DFT results

N on O's site in amorphous In-Ga-Zn oxide (In:Ga:Zn = 1:4:1), at an O site originally bonded to Zn at 1.96 Å, Zn at 1.98 Å, Ga at 2.02 Å, In at 2.17 Å by r2SCAN (remark: a learned potential made the glass; not checked against measurements, and a related check on crystals missed; one site in one model) -> reaction energy ΔE for V_O (charge 0) + ½N₂ → filled site (charge -1) with EF at the conduction band minimum (negative if favourable) -0.19 eV, reaction energy ΔE for V_O (charge +2) + ½N₂ → filled site (charge -1) with EF at the conduction band minimum (negative if favourable) -0.04 eV